First-principles data

We ran DFT-r2SCAN on Fe5Ni (Cmmm) and found that its theoretical density is 8.04 g/cm3, its energy above the lowest-energy combination of other phases is 1 meV per atom, its E_coh is 4.72 eV atom⁻¹ and its density of states at the Fermi energy is 0.41 per eV per atom. We ran r2SCAN+rVV10 on Sc7AsS5 (Cmcm) and found that its theoretical density is 3.85 g/cm3, its energy above the lowest-energy combination of other phases is 9 meV per atom, its E_coh is 5.60 eV atom⁻¹ and its density of states at the Fermi energy is 0.50 per eV per atom. We ran DFT-r2SCAN on Hf15Ti16MnAl16 (P-3m1) and found that its theoretical density is 7.55 g/cm3, its energy above the lowest-energy combination of other phases is 36 meV per atom, its E_coh is 5.15 eV atom⁻¹ and its density of states at the Fermi energy is 0.76 per eV per atom. We ran DFT-r2SCAN on Pb2TeO5 (C2/c) and found that its theoretical density is 8.70 g/cm3, its energy above the lowest-energy combination of other phases is -29 meV per atom and its E_coh is 4.02 eV atom⁻¹. In experiments on it, the density is 8.806 g/cm³ (ottoite, calculated from X-ray cell). We ran DFT-HSE06 on Ti7BiSi8O28 (C2) and found that its theoretical density is 4.08 g/cm3 and its energy above the lowest-energy combination of other phases is 85 meV per atom. We ran DFT-r2SCAN on CuP2 (P2_1/c) and found that its theoretical density is 4.35 g/cm3, its energy above the lowest-energy combination of other phases is -23 meV per atom and its E_coh is 3.72 eV atom⁻¹. Experiment gives it a density of 4.2 g/cm³. When WC-type ZrS (P-6m2) is calculated with DFT-r2SCAN, the theoretical density is 5.72 g/cm3, the energy above the lowest-energy combination of other phases is -196 meV per atom, the E_coh is 6.18 eV atom⁻¹ and the density of states at the Fermi energy is 0.07 per eV per atom. We ran DFT-r2SCAN on Pd2CaAs2 (I4/mmm) and found that its theoretical density is 7.07 g/cm3, its energy above the lowest-energy combination of other phases is 15 meV per atom, its E_coh is 4.00 eV atom⁻¹ and its density of states at the Fermi energy is 0.35 per eV per atom. When MnSr2Cl6 (P2_1/c) is calculated with r2SCAN+U, the theoretical density is 3.16 g/cm3 and the energy above the lowest-energy combination of other phases is 4 meV per atom. When Pt4Ni (I4/m) is calculated with DFT-r2SCAN, the theoretical density is 19.16 g/cm3, the energy above the lowest-energy combination of other phases is 34 meV per atom, the E_coh is 5.53 eV atom⁻¹ and the density of states at the Fermi energy is 1.19 per eV per atom. We ran DFT-r2SCAN on HfSc2N2 (R-3m) and found that its theoretical density is 6.95 g/cm3, its energy above the lowest-energy combination of other phases is 81 meV per atom, its E_coh is 6.48 eV atom⁻¹ and its density of states at the Fermi energy is 0.37 per eV per atom. When Sb3AsTe3 (R-3m) is calculated with r2SCAN+D4, the theoretical density is 6.35 g/cm3, the energy above the lowest-energy combination of other phases is 23 meV per atom and the density of states at the Fermi energy is 0.04 per eV per atom. We ran optB86b-vdW on hexagonal Rb3Bi (P63/mmc) and found that its theoretical density is 3.86 g/cm3, its energy above the lowest-energy combination of other phases is -79 meV per atom and its density of states at the Fermi energy is 0.05 per eV per atom. In experiments on Rb3Bi (cubic, Fm-3m), the density is 4.27 g/cm³ (X-ray density). We ran r2SCAN+rVV10 on GaTlTe2 (I4/mcm) and found that its theoretical density is 7.36 g/cm3, its E_coh is 2.64 eV atom⁻¹ and its density of states at the Fermi energy is 0.134 per eV per atom. We ran DFT-r2SCAN on CuSrSF (P4/nmm) and found that its theoretical density is 5.01 g/cm3, its energy above the lowest-energy combination of other phases is -17 meV per atom and its E_coh is 4.69 eV atom⁻¹. We ran r2SCAN+rVV10 on Ni8Co (I4/mmm) and found that its theoretical density is 9.37 g/cm3, its energy above the lowest-energy combination of other phases is -1 meV per atom, its E_coh is 4.93 eV atom⁻¹ and its density of states at the Fermi energy is 0.81 per eV per atom.